formula & symmetry & theory & result \\
\hline
TiSeS & P2/m & r2SCAN+rVV10 & interband imaginary permittivity ε″ at 0.5 eV 5.1; interband imaginary permittivity ε″ at 0.75 eV 11; interband imaginary permittivity ε″ at 1 eV 12; interband imaginary permittivity ε″ at 1.25 eV 15; interband imaginary permittivity ε″ at 1.5 eV 17; interband imaginary permittivity ε″ at 2 eV 14 \\
MgRuCuGa & F-43m, cubic & r2SCAN & interband imaginary permittivity ε″ at 0.5 eV 37; interband imaginary permittivity ε″ at 0.75 eV 28; interband imaginary permittivity ε″ at 1 eV 26; interband imaginary permittivity ε″ at 1.25 eV 18; interband imaginary permittivity ε″ at 1.5 eV 15; interband imaginary permittivity ε″ at 2 eV 11 \\
Nb2Ni2Ir & P4/mbm, tetragonal & r2SCAN & interband imaginary permittivity ε″ at 3 eV 30; interband imaginary permittivity ε″ at 5 eV 12 \\
LaIrSn5 & P4/mmm, tetragonal & r2SCAN & interband imaginary permittivity ε″ at 0.5 eV 61; interband imaginary permittivity ε″ at 0.75 eV 41; interband imaginary permittivity ε″ at 1 eV 46; interband imaginary permittivity ε″ at 1.25 eV 40; interband imaginary permittivity ε″ at 1.5 eV 34; interband imaginary permittivity ε″ at 2 eV 29 \\
Ta4NbSn2 & R-3m & r2SCAN & interband imaginary permittivity ε″ at 3 eV 19; interband imaginary permittivity ε″ at 5 eV 14 \\
CeRu2Ge2 & I4/mmm & r2SCAN & interband imaginary permittivity ε″ at 3 eV 11; interband imaginary permittivity ε″ at 5 eV 9.5 \\
MgTiZn6 & P4/mmm, tetragonal & r2SCAN & interband imaginary permittivity ε″ at 3 eV 25; interband imaginary permittivity ε″ at 5 eV 5.0 \\
Pt12AgIn3 & P4/mmm, tetragonal & r2SCAN & interband imaginary permittivity ε″ at 0.5 eV 107; interband imaginary permittivity ε″ at 0.75 eV 68; interband imaginary permittivity ε″ at 1 eV 44; interband imaginary permittivity ε″ at 1.25 eV 34; interband imaginary permittivity ε″ at 1.5 eV 33; interband imaginary permittivity ε″ at 2 eV 29 \\